Simulation summary

[r2SCAN-D4//ωB97X-D3(BJ)] gaseous CoCp(C4H6), name: (butadiene)(cyclopentadienyl)cobalt (remark: not checked against measurements; the double hybrid and the other functionals disagree; a ground state's spin is unsure): adiabatic electron affinity (AEA) for forming the rearranged anion = 0.06 eV
[PBE0-D3(BJ)//ωB97X-D3(BJ)] gaseous AuO, name: gold monoxide: EA_ad = 2.12 eV
[ωB97M-V//ωB97X-D3(BJ)] gaseous Zr(iPr)3, name: triisopropylzirconium (remark: not checked against measurements): adiabatic electron affinity (AEA) for forming the rearranged anion = 0.36 eV
[CCSD(T)//ωB97X-D3(BJ)] gaseous SiH(NiPr2), name: (diisopropylamido)hydridosilicon (remark: not checked against measurements; more diffuse functions might bind the anion more): EA_ad = 0.07 eV, anion vertical detachment energy = 0.11 eV
[B2GP-PLYP-D3(BJ)//ωB97X-D3(BJ)] gaseous BCl2(NC4H8), name: dichloro(pyrrolidino)borane (remark: not checked against measurements; the ion is at best metastable; a dipole-bound anion wouldn't show in this basis): EA_ad = -0.69 eV
[PBE0-D3(BJ)//ωB97X-D3(BJ)] gaseous Y(OAc)3, name: tris(acetato)yttrium (remark: not checked against measurements; the ion is at best metastable): EA_ad = -0.21 eV, anion vertical detachment energy = 0.62 eV
[ωB97M-V//ωB97X-D3(BJ)] gaseous La(NH2)(OiPr), name: amido(isopropoxo)lanthanum (remark: not checked against measurements): EA_ad = 0.64 eV
[ωB97M-V//ωB97X-D3(BJ)] gaseous Mn(Me-amd), name: (N,N'-dimethylacetamidinato)manganese (remark: not checked against measurements): EA_ad = 0.44 eV
[ωB97M-V//ωB97X-D3(BJ)] gaseous Ir(NCMe), name: (acetonitrile)iridium (remark: not checked against measurements; a ground state's spin is unsure): adiabatic electron affinity (AEA) for forming the rearranged anion = 0.99 eV
[ωB97M-V//ωB97X-D3(BJ)] gaseous ZrH(vinyl)2, name: hydridodivinylzirconium (remark: not checked against measurements; a ground state's spin is unsure): adiabatic electron affinity (AEA) for forming the rearranged anion = 0.53 eV